Calculated properties

V_O + F near the HfSiO4/Si(001) interface, 0.4 Å into the amorphous HfSiO4 from interface 1, the upper (001) face of Si against HfSiO4 | r2SCAN (remark: one site in one model; not checked against measurements) | binding energy (positive if bound) relative to interstitial F 6.8 Å into the amorphous HfSiO4 (Fermi level at the VBM of Si) 1.04 eV | binding energy (positive if bound) relative to interstitial F 6.8 Å into the amorphous HfSiO4 (Fermi level at mid-gap of Si) 0.28 eV | binding energy (positive if bound) relative to interstitial F 6.8 Å into the amorphous HfSiO4 (Fermi level at the CBM of Si) -0.48 eV